DFT results

r2SCAN+rVV10 with HSE06 band edges gives Cu₂ZnGeS₄ (110) on top of YNiSb (110) a valence band offset Ev(Cu₂ZnGeS₄) − Ev(YNiSb) of -0.81 eV and a conduction band offset Ec(Cu₂ZnGeS₄) − Ec(YNiSb) of 0.45 eV. r2SCAN+rVV10 with HSE06 band edges predicts that t-HfO₂ (100) on top of KHgF₃ (110) has a valence band offset Ev(HfO₂) − Ev(KHgF₃) of -0.56 eV and a conduction band offset Ec(HfO₂) − Ec(KHgF₃) of 3.57 eV.